Calculated properties

## Ba₃Ca₂Si₂N₆ (110) in C2/c, terminated by N over Ba, from the bulk band edges
r2SCAN results
electron affinity χ: 0.2 eV

## CaIn₂F₈ in C2/m, In(Ca)
r2SCAN with HSE06 band edges results
E(+/0) - E_VBM: 6.04 eV
E_CBM - E(+/0): 0.86 eV
E(0/-) - E_VBM: 6.13 eV
E_CBM - E(0/-): 0.77 eV

## CaGeSiO₅ in C2/c, P(Si), growth conditions giving the lowest defect formation energy
r2SCAN with HSE06 band edges results
remark: further charges may be stable
ΔE_f(q = +1) with the Fermi energy at the VBM: -2.72 eV
ΔE_f(q = -1) with the Fermi energy at the VBM: 8.68 eV

## ZrSiO4 in I41/amd, P on Si's site next to a vacancy of Si
HSE06 results
remark: P_Si–v_Si can rearrange into a lower defect; v_Si can rearrange into a lower defect
E_b (P(Si)• + V(Si)′′′′ ⇌ (P(Si)–V(Si))′′′, positive if bound): 1.07 eV

## Sr₂ZnBi₂ (110) in Ibam, terminated by Sr over Bi
r2SCAN+rVV10 results
γ_surf: 0.6 J m-2

## Ca₄SiN₄ in P2₁/c, N(Si), growth conditions giving the lowest defect formation energy
r2SCAN with HSE06 band edges results
defect formation energy E^f for a mid-gap Fermi level: 4.29 eV

## AlGeO₃ (112̄0) in P3̄1m, terminated by 2 O over O, from the bulk band edges
HSE06 results
electron affinity χ: 4.1 eV

## monoclinic HfO₂ in P2₁/c, Sn(Hf)–Nᵢ center
HSE06 results
remark: Sn_Hf–N_i(+5) may not be converged; N_i can rearrange into a lower defect
E_b (Sn(Hf)• + Nᵢ••• + h⁺ ⇌ (Sn(Hf)–Nᵢ)•••••, positive if bound): 0.67 eV

## Dy2Au2In in P4/mbm, (100) surface, ending in Au over Dy
r2SCAN results
workfunction: 3.9 eV

## Nb₃Sb₂Te₅ in I4̄3m, V(Nb)
HSE06 results
remark: further charges may be stable
E(-/2-) - E_VBM: 0.79 eV
E_CBM - E(-/2-): 0.46 eV

## In₂MoO₄(TeO₃)₂ in P2₁/c, Nb(Mo)
r2SCAN+rVV10 with HSE06 band edges results
zero-phonon energy for electron capture at a centre of charge 0: 2.71 eV
E_rel (e⁻ capture at q = 0): 1.05 eV
average phonon energy ⟨ħω⟩ for electron trapping at a defect of charge 0: 60 meV
classical activation energy for non-radiative electron capture by a centre of charge 0: 0.65 eV
peak emission energy E_em for electron capture at charge 0 (if radiative): 1.66 eV
photoluminescence linewidth at 300 K for recombination of a conduction-band electron with the defect in charge state 0: 0.65 eV

## spurrite Ca₅Si₂O₈(CO₃), La(Ca), atomic position 4e: 0.04, 0.06, 0.26
r2SCAN with HSE06 band edges results
emission linewidth at 300 K for hole capture by the -1 charge state: 1.01 eV

## cuspidine (Ca₄Si₂O₇F₂), Oᵢ
r2SCAN with HSE06 band edges results
E(2+/+) - E_VBM: 0.28 eV
E_CBM - E(2+/+): 6.17 eV
E(+/0) - E_VBM: 1.00 eV
E_CBM - E(+/0): 5.45 eV
E(0/2-) - E_VBM: 2.86 eV
E_CBM - E(0/2-): 3.59 eV

## Ca₂Sb₂O₇ in Imma, Co(Sb), crystallographic site 4d, (x, y, z) = (0.25, 0.25, 0.75)
r2SCAN with HSE06 band edges results
remark: further charges may be stable
zero-phonon energy for hole capture at a centre of charge -2: 2.39 eV
Franck-Condon shift d_FC for capture of a hole by a center of charge -2: 0.69 eV
average phonon energy ⟨ħω⟩ for hole trapping at a defect of charge -2: 72 meV
Huang–Rhys factor S (lower bound, hole capture, q = -2): 9.7
classical barrier ΔE_b for non-radiative hole capture in the -2 charge state: 1.04 eV
emission peak energy for radiative hole capture in charge state -2: 1.70 eV

## Al₂(CN₂)₃ in R3̄c, Nᵢ
r2SCAN with HSE06 band edges results
E(+/0) - E_VBM: 0.78 eV
E_CBM - E(+/0): 3.39 eV
E(0/-) - E_VBM: 2.39 eV
E_CBM - E(0/-): 1.78 eV
E(-/3-) - E_VBM: 3.36 eV
E_CBM - E(-/3-): 0.81 eV

## LaPtGa in Pnma
r2SCAN results
average volume per atom: 22 Å3/atom